When EuIr2Si2 (I4/mmm) is calculated with PBEsol+U, the net magnetization is 1.4 μB/atom.
We ran OFR2 on RuPdAs (F-43m) and found that its D(E) averaged from about 0.4 eV below to about 0.4 eV above E<sub>F</sub> is 0.506 states/eV per atom.
We ran DFT-r2SCAN on NiSn<sub>2</sub> (Pnma) and found that its D(E) averaged from about 0.4 eV below to about 0.4 eV above E<sub>F</sub> is 0.468 states/eV per atom.
When a (010) film of Nb<sub>3</sub>WMo<sub>2</sub> (~8 Å thick ({100} of the parent tetragonal lattice), outermost Mo replaced by Ta) is calculated with HISS, the D(E) averaged from about 0.2 eV below to about 0.2 eV above E<sub>F</sub> is 0.706 states/eV per atom.
When Bi at the Sb position (site 4 of 5) in In<sub>7</sub>PAsSb<sub>5</sub> (P1) (substituted fraction x = 1/10) is calculated with AM05 (remark: doubtful: it includes the strain energy of another functional's geometry), the substitutional energy is 0.3 eV.
We ran DFT-HSE06 on Rh<sub>2</sub>As<sub>2</sub>TeSe (P2<sub>1</sub>) and found that its computed electronic band gap is 1.0 eV.
We ran r2SCAN+rVV10 on Ni5GaSe2 (I4/mmm) and found that its volume is 14 Å³ per atom.
We ran DFT-r2SCAN on InTaO<sub>4</sub> (indium orthotantalate) (C2) and found that its average nearest-neighbor distance around Ta (CN = 5) is 1.974 Å.
When the (001) surface of Ta2W (I4/mmm) (14.6 Å film) is calculated with r2SCAN+SOC, the vacuum work function is 4.0 eV.
We ran optB88-vdW on La6RuSn2 (P-62m) (remark: doubtful: it includes the strain energy of another functional's geometry) and found that its E<sub>f</sub> is -0.5 eV atom⁻¹.
We ran DFT-HSE06 on the (010) face of Cd<sub>2</sub>HgS<sub>2</sub>Se (Imm2) (film 8.4 angstroms in thickness) and found that its EA is 4.3 eV.
We ran DFT-HSE06 on the (11-20) face of Eu<sub>2</sub>O<sub>2</sub>S (P-3m1) (film 5.8 angstroms in thickness) (remark: doubtful: differences from other cells or methods may come from unequal k-meshes, smearings or other settings) and found that its maximum local spin moment is 5.974 μB.
When the (10-10) face of AuGa (P6<sub>3</sub>/mmc) (film 10.0 angstroms in thickness) is calculated with PET-MAD-S 1.6 (machine-learned potential), the surface energy σ is 0.7 J/m2.
We ran DFT-r2SCAN on the (11-20) face of Cs<sub>2</sub>Rb<sub>2</sub>HgBi<sub>2</sub> (R-3m) (film 12.7 angstroms in thickness) and found that its VBM depth below vacuum is 2.7 eV.
We ran DFT-HSE06 on Cs<sub>4</sub>Pb<sub>4</sub>I<sub>9</sub>Br<sub>3</sub> (Pm) and found that its E<sub>f</sub> is -1.3 eV atom⁻¹.
We ran OFR2 on Fe at the Ti position in TiCu<sub>2</sub>Al (Fm-3m) (substituted fraction x = 1/8) and found that its D(E) averaged from about 0.4 eV below to about 0.4 eV above E<sub>F</sub> is 0.434 states/eV per atom, its spin polarisation of the electronic states near the Fermi level is -0.27 %, its net spin magnetic moment per cell is 4.36 μB and its maximum local spin moment is 2.867 μB.
We ran DFT-PBEsol on Y substituting for Gd in GdCoC (P42/mmc) (12.5% Y) and found that its D(E) averaged from about 0.4 eV below to about 0.4 eV above E<sub>F</sub> is 0.741 states/eV per atom, its spin polarisation of the electronic states near the Fermi level is 18.21 %, its net spin magnetic moment per cell is 47.48 μB and its maximum local spin moment is 6.912 μB.
When Mn substituting for Ni in Ni2Zr2Ge3 (P21/m) (1 in 8) is calculated with DFT-r2SCAN, the D(E) averaged from about 0.4 eV below to about 0.4 eV above E<sub>F</sub> is 0.424 states/eV per atom.
When the (110) face of MnAgZn (P4/nmm) (film 7.9 angstroms in thickness) is calculated with DFT (LDA), the vacuum work function is 4.9 eV.
We ran DFT (LDA) on a sheet of Mg2Ga2S5 (P-3m1) (2 layers) and found that its CBM effective mass is 0.18 m_0.
When the (110) face of Al<sub>2</sub>NP (Pmc2<sub>1</sub>) (film 15.1 angstroms in thickness) is calculated with HISS (remark: doubtful: it includes the strain energy of another functional's geometry), the surface energy σ is 0.9 J/m2.
When Ag<sub>2</sub>CuAl (P4mm) is calculated with vdW-DF3-opt2, the D(E) averaged from about 0.2 eV below to about 0.2 eV above E<sub>F</sub> is 0.250 states/eV per atom and the mean carrier speed at the Fermi energy is 10.31 10⁵ m/s.
We ran DFT-PBEsol on Ba<sub>2</sub>CaB<sub>2</sub>S<sub>6</sub> (C2/m) and found that its elastic-constant Debye temperature T<sub>D</sub> is 262.4 K.
When a neutral N vacancy defect (site 1 of 2) in Sc<sub>2</sub>Hf<sub>3</sub>NbN<sub>6</sub> (C2/m) (36-atom supercell, elemental reference states) is calculated with PET-OMAD-S (machine-learned potential), the formation energy is 3.7 eV.
When a neutral vanadium vacancy defect (site 1 of 2) in ZrV<sub>3</sub>C<sub>4</sub> (R-3m) (calculated in a cell of 32 atoms) is calculated with DFT-r2SCAN, the D(E) averaged from about 0.4 eV below to about 0.4 eV above E<sub>F</sub> is 0.410 states/eV per atom.
When the (100) surface of Zr5Ni2 (C2/c) (7.6 Å film) is calculated with r2SCAN+rVV10, the computed electronic band gap is 0.0 eV.
When CrPdAs (Pnma) is calculated with DFT-r2SCAN, the D(E) averaged from about 0.4 eV below to about 0.4 eV above E<sub>F</sub> is 0.340 states/eV per atom, the spin polarisation of the electronic states near the Fermi level is 26.25 % and the maximum local spin moment is 3.453 μB.
We ran DFT-HSE06 on the (100) face of ZnP<sub>2</sub> (zinc diphosphide) (Pna2<sub>1</sub>) (film 4.6 angstroms in thickness) and found that its EA is 3.1 eV.
We ran DFT-PBEsol on Y<sub>6</sub>C<sub>2</sub>NTe<sub>3</sub> (C2/m) and found that its volume is 21 Å³ per atom.
When the (11-20) face of Pd<sub>2</sub>AgCuIn (R3m) (film 8.7 angstroms in thickness) is calculated with DFT-r2SCAN (remark: doubtful: the cells may differ in a second way, such as a distortion that only some of them made, so their differences needn't come from the stated change), the surface energy σ is 0.6 J/m2.
When a (110) film of ScPd (~9 Å thick, outermost Sc replaced by Hf) is calculated with DFT-HSE06, the computed electronic band gap is 0.0 eV.
When Ta at the Zr position in WC-type zirconium monotelluride (substituted fraction x = 1/18) is calculated with SG4 (remark: doubtful: it includes the strain energy of another functional's geometry), the substitutional energy is 2.2 eV.